Task: estimate the WC result for a neutral Hf vacancy in SrHfB2C2 in P-3m1 (24-atom cell, from the pure elements) (remark: doubtful: it includes the strain energy of another functional's geometry).
Answer: formation energy 1.76 eV

Task: estimate the r²SCAN+SOC result for Ba5Al5Sn in P-6m2 (remark: doubtful).
Answer: density of states within about 0.4 eV of the Fermi level 0.373 states/eV per atom

Q: What does HSE06 hybrid DFT give for an Ir_Pd center in atokite (SnPd3) (1/24 substitution)?
A: The theoretical gap between filled and empty levels is 0.000 eV.

Q: What does HSE06 hybrid DFT give for an Al2NP(11-20) slab in R3m (6.9 Å thick film)?
A: The electron affinity is 3.51 eV.